Calculated properties

When 20 nm of Si with 1×10²¹ cm⁻³ P on 1×10¹⁷ cm⁻³ B, after 0.008 s at 1250 °C is calculated with VASP (r²SCAN) with the Fermi model, the distance the dopant is driven in is 25.7 nm, the R$_s$ is 153 Ω/sq, the junction steepness is 1.64 nm/decade and the active surface dopant concentration N$_s$ is 33.8 10¹⁹ cm⁻³.
We ran VASP (r²SCAN) with the Fermi model on 42 nm of Si with 5×10²⁰ cm⁻³ P on 1×10¹⁷ cm⁻³ In, after 0.0018 s at 1250 °C with 0.6 times the interstitials and found that its distance the dopant is driven in is 8.78 nm, its R$_s$ is 116 Ω/sq, its junction steepness is 0.724 nm/decade and its active surface dopant concentration N$_s$ is 31.4 10¹⁹ cm⁻³.